Computed values

1. gaseous MnCp(CO)(N2), name: carbonyl(cyclopentadienyl)(dinitrogen)manganese: B2GP-PLYP-D3(BJ)//ωB97X-D3(BJ) (remark: the singlet is spin-contaminated, so the true gap may differ much; a ground state's spin is unsure; spin-contaminated) ΔE(triplet → singlet) excluding zero-point energy -0.18 eV
2. gaseous CoCp(C2Me2), name: (2-butyne)(cyclopentadienyl)cobalt: ωB97M-V//ωB97X-D3(BJ) (remark: the singlet is spin-contaminated, so the true gap may differ much; a ground state's spin is unsure) ΔE(triplet → singlet) excluding zero-point energy 0.28 eV